* the gas-phase dissociative electron attachment e⁻ + PtO(OH) → Pt(OH) + O⁻: CCSD(T)//ωB97X-D3(BJ) (remark: not checked against measurements; some of this molecule's thresholds have a large triples correction; spin-contaminated) 0 K thermochemical limit for the reaction 3.04 eV